Computed values

TbMg2 Laves phase, (10-10) slab; r²SCAN; E_vac − EF 3.39 eV
sodium peroxide (space group P-62m), (21-32) slab; r²SCAN (remark: may be polar); surface energy σ 0.79 J m⁻²
Gd3InO6 (space group Ia-3); HSE; calculated energy gap 3.66 eV
Mn2Co3Al (space group P-3m1); r²SCAN; bulk modulus K 201 GPa
Bi2CoMnO6 (space group C2/c); r2SCAN+U; shear modulus G 64 GPa; E-modulus 165 GPa
Tc4Co11Ge5 (space group R-3m); r²SCAN; magnetic moment per atom 1.16 Bohr magnetons per atom
PbAs2O6 (space group P-31m); r²SCAN; bulk modulus K 130 GPa
AgZn2GaS4 (space group Pmn2_1), (110) slab; r²SCAN; ionisation energy 6.13 eV
KSnO2 (space group P-1); HSE; calculated direct gap Eg^dir 3.82 eV
Sr2Cu(HSeO3)2(SeO3)2 (space group P-1); r2SCAN+rVV10; highest magnetic moment on any atom 0.66 μ_B; μ_0M_s 0.00 T; magnetic energy difference ΔE = E_other − EFM (lowest-energy other order) -19 meV per magnetic atom
SrLa3MgAlO8 (space group Amm2); HSE; calculated direct gap Eg^dir 4.26 eV
Ca3CrN3 (space group Cmcm); r²SCAN; bulk modulus K 94 GPa
scandium carbodiimide (space group R-3c); HSE; calculated direct gap Eg^dir 4.71 eV
half-Heusler ZrNiPb; HSE; calculated energy gap 0.41 eV
TlCrTe2 (space group P-3m1); r²SCAN (remark: the magnetic order is undecided); magnetic moment per atom 0.00 Bohr magnetons per atom
Sn4S5 (space group I4/m); HSE; calculated energy gap 0.00 eV